crystal, space group, system, theory, remark, ionization potential [eV], observed
Ba₂Si, #62, "(010) face, 10.5 Å thin film", r2SCAN, -, 2.15, -
Ag₂Cl₆Hf, -, sheet, r2SCAN+rVV10, -, 7.12, -
BaF₆V, #166, "(112̄0) face, 7.4 Å thin film", HSE06, -, 8.30, -
ordered CaCuP₀.₅As₀.₅, #187, "(112̄0) face, 4.1 Å thin film", r2SCAN, -, 3.90, -
ordered AuBr₀.₅I₀.₅, #101, "sheet, 1-layer", HSE06+D3(BJ), doubtful, 5.42, -
ordered Cd₀.₇₅Zn₀.₂₅Se₀.₇₅Te₀.₂₅, #8, "(010) face, 6.4 Å thin film", PBEsol, -, 5.70, -
CaO, #194, "(0001) face, 9.5 Å thin film", HSE06, -, 5.28, -
RbAgS3, -, "(001) film, about 10 Å thick (on the ordered crystal's own axes), with Se for the outermost S", r2SCAN, -, 4.83, -
ordered In₀.₅Ga₀.₅S₀.₅Se₀.₅, #8, "sheet, 2 layers thick", r2SCAN+D4, doubtful, 5.70, -
BaLaNO, R3m, "(11-20) surface, 7.5 Å film", TM, -, 2.23, -
BaHfS₃, #167, "(101̄0) face, 6.1 Å thin film", vdW-DF-C09, -, 5.45, -
Ca₃HfN₆Zr₂, #12, "(100) face, 7.0 Å thin film", r2SCAN, -, 3.31, -
ordered Sn₀.₄Ge₀.₆Se₀.₂Te₀.₈, #160, "(112̄0) face, 6.5 Å thin film", SCAN+rVV10, doubtful: the cell's symmetry or starting geometry may have kept it from a lower structure, 5.03, -
ramsdellite TiO2, Pnma, "(100) surface, 18.8 Å film", PBEsol, -, 7.98, TiO2 (phase not stated): ionisation energy = 7.3 eV
F₆MoSr, #87, "(110) face, 8.7 Å thin film", r2SCAN, -, 5.44, -
tetragonal BiBrO, #129, "sheet, 3 layers thick", HSE06+D3, -, 7.83, "BiBrO (P4/nmm): ionisation energy = 5.94 eV (as-prepared powder, UPS)"
ordered Sr₀.₅Ca₀.₅ZnSn, #156, "(112̄0) face, 4.7 Å thin film", PBEsol, -, 3.14, -
CdPb₄S₅, #71, "(100) face, 4.1 Å thin film", PBEsol, "doubtful: the cells may differ in a second way, such as a distortion that only some of them made, so their differences needn't come from the stated change", 4.97, -
SnAt2, P63mc, "sheet, 1 layer", N12-SX, -, 5.58, -
Cs₄O₄Ru, #12, "(010) face, 13.2 Å thin film", r2SCAN, -, 3.00, -
ordered Mg₀.₄Cd₀.₆Se₀.₄Te₀.₆, #119, "(100) face, 8.9 Å thin film", optPBE-vdW, -, 5.76, -
ordered SnS₀.₅Se₁.₅, #8, "sheet, 1-layer", r2SCAN+D3(BJ), doubtful, 6.34, -
AsPdY, #62, "(100) face, 3.5 Å thin film", r2SCAN+D3(BJ)-ATM, -, 2.38, -
As₄Si₂Sr₃, #15, "(001) face, 9.3 Å thin film", LDA, -, 4.19, -